Crystal & System & Theory & Remark & Result \\
\hline
a single Ta adatom on Mo(110) under 1.5% of biaxial tension & - & DFT-PBEsol & the same calculation in r2SCAN+rVV10 missed its lab check on metal adatoms & energy change on adsorbing an isolated atom on the surface (negative if bound) -7.739 eV \\
GaN & Ge–Li defect pair (Ge_Ga–Li_Ga), charge +1, spin 1, about C1 symmetry, nucleus: N with 3 Ga at 1.95 to 1.96 Å and 1 Li at 2.22 Å, 3.54 Å from the atom with the most spin & r2SCAN on HSE06 geometries & in a test radical the isotropic part was over 25% off the all-electron value & ¹⁴N Fermi contact hyperfine constant 21.5 MHz; ¹⁴N anisotropic hyperfine constant b (A∥ = a + 2b) 15.3 MHz \\
amorphous InGaZnO4 of low density (4.75 g/cm³) & metal with a share of the trapped electrons at interstitial H (charge -1; with two electrons trapped on metals) & r2SCAN ΔSCF & not checked against measurements; a learned potential made the glass; some sites may ionize in a larger cell; some sites include a lasting rearrangement of the glass; most sites are probably less stable than at charge +1 & 1σ scatter in ΔE_B(In 3d) over 33 sites where the atom is In 0.33 eV \\
(-111) face of monoclinic-phase HfO2 hydroxylated to 2.3 terminal and 2.3 bridging OH nm⁻² with 2.3 coadsorbed H2O nm⁻² & Si atom (in Cl4Si2; bonded to 3 Cl and Si) of reacted Si2Cl6 (split into Cl4Si2 (on O) and 2 × Cl (on Hf)), at a coverage of 0.76/nm² & HSE06 ΔSCF on r2SCAN+rVV10 geometries & its lab check passed, but had no case like this; other products may be lower & Si 2p3/2 binding energy (referenced to the vacuum level of the adsorbate-free surface, calibrated to one measured line) 107.54 eV \\
Si2H6* + Br* → SiH3SiH2* + HBr* on NbSi2(10-12) (Si termination, precovered with 6.5 Br per nm²) & 1.53 nm² surface supercell & harmonic transition-state theory on r2SCAN+rVV10//rev-vdW-DF2 & the same calculation in rev-vdW-DF2 missed its lab check on clean surfaces' barriers; the surface itself rearranges; the layer rearranges into a higher form than its reference, and a lower one may exist; an adsorbed state may be short-lived; the barrier may be too high, as the path starts above the reactants' lowest state & log10(k_rev/s⁻¹) at 300 °C, per site at unit coverages -4.5 \\
amorphous oxide with a metal composition of In:Ga:Zn = 2:3:1 & Zn atom (neighbours O at 1.93, 1.95 and 2.18 Å; H at 1.60 Å; nearest metal Zn at 2.82 Å; 1.6 Å from the defect) at interstitial H (charge -1; as H on metal; nearest metals Zn at 1.6 Å, Zn at 1.8 Å, In at 2.6 Å, Ga at 3.1 Å and Ga at 3.4 Å) & LAK on r2SCAN geometries & such values missed their lab check; a learned potential made the glass; usually not the lowest form at this charge; includes a lasting rearrangement of the glass & ⁶⁷Zn NMR quadrupolar coupling parameter C_Q 29.8 MHz; η_Q 0.38 \\
near-interface Si vacancy in Si2N2O/Si(001) & 0.9 Å into Si from interface 1, site bonded to 2 N and 2 Si & HISS & one site in one model; a nearby site is lower; a lower state of another sort isn't counted; includes a wider rearrangement of the stack; the carrier is trapped on other atoms nearby; its rebonding leaves an atom further out short of a bond; the same calculation in HSE06 missed its lab check & effective U for charge state +1 0.29 eV; effective U for charge state 0 0.53 eV; effective U for charge state -1 0.44 eV \\
adsorbed H2 on Ru(0001) with preadsorbed NH at 9.8 per nm² & 1.02 nm² surface supercell & r2SCAN+rVV10//rev-vdW-DF2 & the same calculation in rev-vdW-DF2 missed its lab check on clean surfaces; it may split as it lands; it binds differently on the clean surface & adsorption energy difference from the bare surface (positive if weaker) 0.57 eV \\
bare (11-20) face of 4H-SiC & surface Si atom (bonded to 3 C, and to O of the adsorbate; 0.1 Å below the adsorbate-free surface's top heavy atom) beside intact adsorbed EtOH, at a coverage of 0.93/nm² & HSE06 ΔSCF on r2SCAN+rVV10 geometries & at best metastable, as a reacted form is lower & Si 2p3/2 binding energy (referenced to the vacuum level of the adsorbate-free surface, calibrated to one measured line) 105.77 eV; ΔBE(Si 2p3/2) vs. the substrate peak 0.21 eV \\
Li/P co-doped zinc-blende AlN (4.17% Li and 4.17% P, as fractions of cation sites) & fully relaxed, single Al44Li2P2N48 SQS & HSE06 on r2SCAN+rVV10 geometries & this method missed its lab check & calculated E_gap (counting any defect levels) 2.15 eV \\
gas-phase ligand-exchange reaction WOF4 + AlI3 → WOF3I + AlFI2 & - & ωB97X-D3(BJ) & - & distance between the W and F atoms of the reacting bond in the first reactant 1.85 Å; Mayer bond index for the W-F bond that reacts in the first reactant 1.02; Hirshfeld charge q_W in reactant 1 1.01 e; bond distance d(Al–I) (reactant 2, reacting bond) 2.43 Å; Mayer's bond order for the reacting aluminum-iodine bond in the second-listed reactant 1.29; Hirshfeld atomic charge q(Al) in the second reactant 0.35 e \\
Ge-H cleavage, GeH(SiH3)2-H cluster for SiGe, acid hydrolysis with H3O⁺, aqueous & reactants plus 3 explicit H2O, etchant conc. 1 M, direct non-adduct route & ωB97M-V/SMD//B3LYP-D4 & this method missed its lab check; the change with temperature is unreliable; ωB97M-V's barriers for Ge and SiGe are far above those from measured etch rates & Gibbs energy of activation at 80 °C taken as the largest increase from the reactants or any preceding minimum 158.2 kJ/mol; decadic logarithm of the Eyring–Polanyi rate per bond in s⁻¹ at 80 °C with etchant at 1 mol dm⁻³ -10.5; Gibbs energy of activation at 160 °C taken as the largest increase from the reactants or any preceding minimum 172.3 kJ/mol; decadic logarithm of the Eyring–Polanyi rate per bond in s⁻¹ at 160 °C with etchant at 1 mol dm⁻³ -7.8 \\
(101) surface of α-cristobalite SiO2 with a single-silanol density of 4.9 nm⁻² & Cl atom (bonded to Al; accepting 2 H bonds from O) of intact adsorbed AlEt2Cl, at a coverage of 0.61/nm² & r2SCAN ΔSCF on r2SCAN+rVV10 geometries & its lab check passed, but had no case like this & Cl 2p3/2 binding energy (referenced to the vacuum level of the adsorbate-free surface, calibrated to one measured line) 204.60 eV \\
pristine Cu(111) & P atom (bonded to O and 3 Cl) of intact adsorbed POCl3, at a coverage of 1.14/nm² & r2SCAN ΔSCF on r2SCAN+rVV10 geometries & not checked against measurements; at best metastable, as a reacted form is lower & vacuum-referenced P 2p3/2 BE shift (WF of the adsorbate-free surface added) from P coordinated to O and 3 Cl in POCl3 vapor -2.45 eV; initial-state part of the P 2p3/2 shift (relative to P bonded to O and 3 Cl in gaseous POCl3, after adding the adsorbate-free surface's work function) 1.28 eV; final-state (screening) part of the P 2p3/2 shift (relative to P bonded to O and 3 Cl in gaseous POCl3, after adding the adsorbate-free surface's work function) -3.73 eV \\
monoclinic Ga2O3 & Li–S defect pair (Li_Ga–S_O), spin-1/2 complex with net charge -1 and nearly Cs symmetry, on the gallium and oxygen sites with 4 O and 3 Ga neighbors at mean distances of 1.84 and 1.91 Å respectively & hybrid DFT (HSE06) & this charge is never the stable one & summed spin population Σρ(Ga) 0.00 electrons; summed spin population Σρ(Li) 0.01 electrons; summed spin population Σρ(O) 0.25 electrons; summed spin population Σρ(S) 0.75 electrons \\
tungsten (110) (clean starting surface, added hydrogen coverage 3.5 nm⁻²) & recoil ejection of W from the surface, θ = 0° kick along the outward normal to W, 11.21 eV, anchored by 10 W-W and 1 W-H bonds, 1.06 Å below the highest atom, 0.85 nm² cell, 0 K, single trajectory & r2SCAN molecular dynamics & - & local magnetic moment in the atomic spheres of the W at 16.19 fs 0.00 Bohr magnetons; local magnetic moment in the atomic spheres of the W at 31.59 fs 1.41 Bohr magnetons; local magnetic moment in the atomic spheres of the W at 49.19 fs 2.18 Bohr magnetons; local magnetic moment in the atomic spheres of the W at 68.99 fs 3.30 Bohr magnetons; local magnetic moment in the atomic spheres of the W at 94.83 fs 3.91 Bohr magnetons; local magnetic moment in the atomic spheres of the W at 124.83 fs 4.19 Bohr magnetons \\